the oxidative reaction of CH3C(O)OOH with the Ge–Ge linkage of Ge(OH)2F–GeH3 (a molecular model of germanium) in aqueous medium (3 further explicit waters, etchant at 1 mol/L, an alternative to the lowest path found, multistep oxidation) was studied in PBE0-D3(BJ)/SMD//B3LYP-D4 (remark: this method missed its lab check; ωB97M-V's barriers for Ge and SiGe are far above those from measured etch rates), where its Gibbs energy of activation at 25 °C taken as the largest increase from the reactants or any preceding minimum equals 88.3 kJ mol⁻¹. wurtzite-type GaN with beryllium substituted on 16.7% and titanium on 16.7% of the cation sites (stress-free, one quasi-random Ga32Be8Ti8N48 cell, lowest unconstrained path found for polarization reversal in 48 formula units) was studied in r2SCAN+rVV10 (remark: not checked against measurements), where its polarization switching barrier equals 94.5 meV per formula unit. Within RPBE//rev-vdW-DF2, the reaction Si2H6* → SiH3SiH2* + H* on Si-terminated tetragonal MoSi2(112) precovered with 3.6 (Cp) per nm² (1.65 nm² cell) (remark: not checked against measurements; the search may have missed a lower arrangement of the layer) is found to have a reaction energy relative to isolated adsorbed species, without coadsorbate interactions of 0.82 eV. The vacancy-S pair (Vac_Ga–S_As) in GaAs (charge -1, spin 1/2, about Cs symmetry, nucleus: Ga with 4 As at 2.44 to 2.47 Å, 2.44 Å from the atom with the most spin, mean of 2 alike) was studied in DD-PBE0 on HSE06 geometries (remark: the isotropic part lacks core polarization), where its Fermi contact term for ⁶⁹Ga equals -22.5 MHz and its axial hyperfine coupling constant b of ⁶⁹Ga (with A∥ = a + 2b) equals 1.87 MHz. An ordered monolayer of the amine C8H19N (R-NH2 → RNH2*, R = octyl) on bare β-Mo2N(001) (5.54 molecules per nm², 1 per cell) was studied in r2SCAN+rVV10 on rev-vdW-DF2 geometries (remark: not checked against measurements; r2SCAN+rVV10's magnetism here may be an artefact), where its work function of the unfunctionalized surface equals 3.81 eV. Within DFT-HSE06, V_Ga near the interface of Al2O3 with the As-terminated (001) face of In0.5Ga0.5As (5.4 Å into the In0.5Ga0.5As from interface 1, the upper As-terminated (001) face of In0.5Ga0.5As against Al2O3, at a site bonded to 4 As) (remark: one site in one model; the defect moves or rebonds away from this site) is found to have a net spin magnetic moment in charge state +1 of 0.00 μ_B and a d(As–As), shortest across the vacancy in the +1 charge state of 2.49 Å. Within rev-vdW-DF2, the reaction CHCHCCHCHC* → CHCCHCHC* + CH* on Pt(111) (remark: this method missed its lab check) is found to have an activation barrier relative to the adsorbed reactant of 1.01 eV. An O atom (bonded to C, and to Zn of the surface; O-C 1.30 Å, O-surface Zn 2.07 Å) of intact adsorbed Mo(CO)6 on hydroxylated w-ZnO(0001) with a bridging OH coverage of 5.6 nm⁻² (coverage 0.92 per nm²) was studied in r2SCAN+rVV10 (remark: the slab has an unscreened polarization field; a bond of the surface opens), where its z coordinate relative to the highest non-hydrogen atom of the slab without adsorbate equals 0.2 Å.